First-principles data

According to r2SCAN meta-GGA, bromine trapped by the copper vacancy in intermetallic CuAl2 in No. 140 (Br coordinated by 6 Al and 2 Cu, one Al atom displaced from its own site onto the Cu sublattice) (remark: rough, from a coarse k-mesh) has an Ω_rel of 26.5 Å^3.
At the HSE06 hybrid DFT level, Be on C's site in 4H-SiC in P63mc (in its lowest form at each charge) (remark: the same atoms are lower as another defect; not checked against measurements) shows a ΔV_rel (q = -2, E_F = E_V) of 10.8 Å^3, a charge-state -2 relaxation volume, Fermi level pinned to the conduction band edge of 10.1 Å^3, a ∂E^f/∂ε_biax, (001) plane, tensile ε > 0, q = -2, E_F = VBM of -220 meV/% and a formation energy change per unit tensile strain under [100] uniaxial stress, q = -2, E_F at the valence band maximum of -87 meV/%.
According to r2SCAN meta-GGA, a Ti interstitial in titanium silicide (TiSi) in No. 62 (displacing one Si atom from its lattice site) (remark: it's magnetic in only some functionals) has an Ω_rel (supercell size: 192 sites) of 25.4 Å^3, a shortest defect–Si distance of 2.35 angstrom, a Q_Bader(Ti), defect atom of 0.80 e and a μ_Ti of the defect atom (local, > 0 if aligned with the cell moment) of 0.46 μB.
At the DD-r2SCAN level, a complex of C on the O site and Ti on the Hf site in o-HfO2 in No. 29 (ground-state configuration in each charge state) (remark: not checked against measurements) shows a ΔV_rel (q = +2, E_F = E_V) of -0.3 Å^3, a charge-state +2 relaxation volume, Fermi level pinned to the conduction band edge of 3.4 Å^3, a ∂E^f/∂ε_biax, (001) plane, tensile ε > 0, q = +2, E_F = VBM of 13 meV/% and a formation energy change per unit tensile strain under [100] uniaxial stress, q = +2, E_F at the valence band maximum of 17 meV/%.